At the r²SCAN level, P substituting for As in VPd5As in P4/mmm (1 in 4) shows an electronic density of states near the Fermi level (within about 0.4 eV) of 0.507 states/eV per atom, a DOS spin polarization near EF of 56.86 %, a total magnetic moment per cell of 8.589 μB and a largest on-site spin moment of 2.083 μB.